Computed values

Within r²SCAN, A15 Nb3Os (Pm-3n) is found to have a shear modulus of 95 GPa and a Young's modulus of 252 GPa.

TlMgSc (No. 194) was studied in r²SCAN, where its shear modulus equals 36 GPa and its Young's modulus equals 91 GPa.